r²SCAN gives ordered Mo0.5W1.5N [No. 25] a density of 15.52 g/cm^3, an average nearest-neighbour interatomic distance of 2.131 Å, a lattice parameter a of 2.877 Å, a unit-cell parameter b of 4.181 Å, a c of 6.006 Å and an average distance d_avg from Mo to the 2 nearest atoms of 2.161 Å.
HSE gives L12 TiPd3 [Pm-3m] (remark: doubtful: the average over energy may be far from the value at the Fermi level itself, and can even change the other way) an electronic DOS in a window of about ±0.2 eV centered on the Fermi energy of 0.304 states/eV per atom.
GGA-PBEsol predicts that InCdCsBr2Cl4 [No. 5] has a B_0 of 15 GPa.
GGA-PBEsol gives ordered LaBr2I0.5Cl0.5 [No. 38] (+3.6% shear deformation between [010] and [100]) (remark: without LO-TO splitting) a highest-frequency Γ mode without LO–TO splitting of 216 1/cm.
r²SCAN predicts that MnGa2Al6 [P-62m] has a lowest optical-branch frequency at the BZ center (negative for an imaginary mode) of 84.96 1/cm.
HSE predicts that ZrSi4C5 [No. 82] (using the TiSi4C5 cell parameters) (remark: without LO-TO splitting) has a highest-frequency Γ mode without LO–TO splitting of 871 1/cm.
SOGGA11 predicts that MgPdNiIn [F-43m] has a formation energy per atom of -0.44 eV atom⁻¹.
r2SCAN+rVV10+SOC gives HgCu2BrCl2I [No. 1] a computed band gap of 0.59 eV.
GGA-PBEsol gives Pd2CuSn4 [R-3m] (at 4 GPa) (remark: without LO-TO splitting) a highest-frequency Γ mode without LO–TO splitting of 242 1/cm.
MACE-MPA-0 (machine-learned potential) gives the magnesium lead tin selenide MgPbSn4Se6 [No. 10] a formation energy per atom of -0.56 eV atom⁻¹.
GGA-PBEsol predicts that Bi3Zn2Ca2Ba2As [No. 8] has a formation energy per atom of -0.78 eV atom⁻¹.
BLYP predicts that ZrS [I41md] has a lowest optical-branch frequency at the BZ center (negative for an imaginary mode) of 144.7 1/cm.
HSE gives the tantalum tungsten tin sulfide Ta2WSnS8 [No. 156] (using the Ta2WSnSe8 cell parameters) a computed band gap of 0.00 eV.
PBEsol+SOC predicts that ScZr3N4 [Pm-3m] has an electronic DOS in a window of about ±0.2 eV centered on the Fermi energy of 0.291 states/eV per atom.
GGA-PBEsol gives ordered CdSn0.5Si0.5As2 [No. 82] a Voigt–Reuss–Hill shear modulus of 27.17 GPa, a Young's modulus (Voigt–Reuss–Hill average) of 70.84 GPa, a Γ-point frequency of the computational cell's topmost phonon branch of 368.0 1/cm, a Poisson's ratio from the Hill-averaged bulk and shear moduli of 0.304, a polycrystalline longitudinal elastic wave velocity v_l of 4.228 km/s and a speed of sound (shear waves, polycrystal) of 2.244 km/s.
HSE predicts that the hafnium ruthenium silicide HfRu2Si [No. 225] has a computed band gap of 0.86 eV.
revTPSS gives the francium rubidium hydride Fr2RbH3 [No. 139] ((100) in-plane biaxial strain of -3%) an atomic volume of 30.5 Å^3/atom.
SevenNet-0 (machine-learned potential) predicts that Pb4CdS3Se2 [I4mm] has a formation energy per atom of -0.54 eV atom⁻¹.
rigid-ion Morse (force field) gives ordered Sn0.5Ge0.5O2 [No. 109] an atomic volume of 10.7 Å^3/atom.
PBEsol+DMFT predicts that the strontium copper zinc oxide Sr2CuZnO4 [No. 123] (remark: doubtful: the run may have ended in a false, metastable or unconverged electronic or spin state) has a largest persistent d-electron local moment in the paramagnet of 0.548 μB and a maximum instantaneous local moment of a d shell of 0.883 μB.
PET-OMat-S (machine-learned potential) predicts that the titanium palladium telluride TiPdTe4 [No. 164] has a Voigt–Reuss–Hill shear modulus of 11.88 GPa, a Young's modulus (Voigt–Reuss–Hill average) of 31.79 GPa, a C11 of 64.19 GPa, a C12 of 29.01 GPa, a C13 of 24.99 GPa and a C33 of 31.35 GPa.
MACE-MPA-0 (machine-learned potential) predicts that HgSnBaO2Cl2 [No. 8] has a lowest optical-branch frequency at the BZ center (negative for an imaginary mode) of 48.59 1/cm.
N12 gives CaRbH2F [No. 123] (uniaxial [100] strain of -0.8%) (remark: without LO-TO splitting) a highest-frequency Γ mode without LO–TO splitting of 1136 1/cm.
rMS-RPBEl gives ZrW2MoSi8 [Pmmm] an atomic volume of 14.2 Å^3/atom.
r²SCAN gives the ruthenium germanide Ru5Ge [No. 10] (uniaxial [010] strain of +2%) an atomic volume of 13.9 Å^3/atom.
r²SCAN predicts that intermetallic BaBi [No. 189] (remark: without LO-TO splitting) has a highest-frequency Γ mode without LO–TO splitting of 116 1/cm.
PBE0-1/3+SOC predicts that Ba2MgCl6 [P-62m] (remark: without LO-TO splitting) has a highest-frequency Γ mode without LO–TO splitting of 256 1/cm.
GFN1-xTB (tight binding) gives B4PAs2Sb [No. 160] a C13 of 58.03 GPa, a C33 of 335.6 GPa, a C44 of 99.97 GPa, a Poisson's ratio from the Hill-averaged bulk and shear moduli of 0.195, a calculated Vickers hardness (empirical relation) of 17.24 GPa and a polycrystalline longitudinal elastic wave velocity v_l of 7.561 km/s.
PET-OMat-S (machine-learned potential) gives intermetallic WPt [No. 51] (remark: without LO-TO splitting) a highest-frequency Γ mode without LO–TO splitting of 183 1/cm.
GGA-PBEsol gives the lanthanum germanide La3Ge [No. 139] a density of 7.372 g/cm^3, an average nearest-neighbour interatomic distance of 3.340 Å, a lattice parameter a of 4.724 Å, a c of 9.878 Å and a Ge-site bond length averaged over the 12 nearest neighbours of 3.392 Å.
PET-OMat-S (machine-learned potential) gives Si3Ge2Sn [No. 44] a lowest optical-branch frequency at the BZ center (negative for an imaginary mode) of 72.04 1/cm.
GGA-PBEsol gives AuK2BrCl3 [No. 38] (remark: doubtful: a missing or small moment may come from starting with too little spin, or none) an electronic DOS in a window of about ±0.4 eV centered on the Fermi energy of 0.314 states/eV per atom.